Computed values

Formula; Symmetry; System; Functional; Result
C15 TaCo2; Fd-3m; -; r2SCAN; heat of formation -0.12 eV atom⁻¹
Sn5SiGe6; P3m1, trigonal; -1% equibiaxial strain in (0001); r2SCAN; strain perpendicular to the (0001) plane 0.430 %
Pb3In2Zn2P4; P-3m1, trigonal; cell parameters taken from Pb3Ag2Zn2P4; OFR2; electronic density of states near the Fermi level (within about 0.4 eV) 0.235 states/eV per atom
Mg2GaN; R-3m, rhombohedral; -; PET-OMat-S (machine-learned potential); lowest optical phonon frequency at Γ (imaginary shown as negative) 78.00 1/cm
CaCrRh2; P4/mmm, tetragonal; under an applied pressure of 9 GPa; HSE06; "electronic density of states near the Fermi level (within about 0.2 eV) 0.449 states/eV per atom; spin polarization around the Fermi energy 34.32 %; maximum spin magnetic moment on a single atom 2.950 Bohr magnetons"
ordered Hf0.5Ti0.5GeO4; I-4, tetragonal; +1.6% (001) biaxial strain, out-of-plane dimension fixed; rSCAN; computed E_g^dir 2.837 eV
CsMnCl3; Pm-3m; -; LDA; "maximum spin magnetic moment on a single atom 4.085 Bohr magnetons; E_MCA (positive: easy axis, negative: easy plane) 0.000 meV per atom; magnetocrystalline anisotropy constant K (K > 0 for an easy axis) 0.000 MJ/m³; orbital magnetic moment μ_L of the most magnetic species 0.010 Bohr magnetons"
NbMoTe4; P-3m1, trigonal; -1% equibiaxial strain in (0001); PBEsol+DMFT; "largest local d moment surviving at long times in the paramagnet 0.290 Bohr magnetons; largest instantaneous d-shell magnetic moment 1.792 Bohr magnetons; mass enhancement m*/m 1.160"
Ga3BN2P2; P3m1, trigonal; under an applied pressure of 12 GPa; r2SCAN; V/N 13.0 Å³ per atom
ordered GaSbP1.25As0.75; Pmm2, orthorhombic; -; sX-LDA; computed energy gap 0.00 eV
ordered Hf0.5Ti0.5Si2; F222, orthorhombic; -1.2% equibiaxial strain in (001); MACE-MPA-0 (machine-learned potential); "strain energy 4.613 meV per atom; average in-plane normal stress (+ tensile, − compressive) -4.117 GPa"
AlB2N2Sb; P3m1, trigonal; -; PBEsol; V/N 11.3 Å³ per atom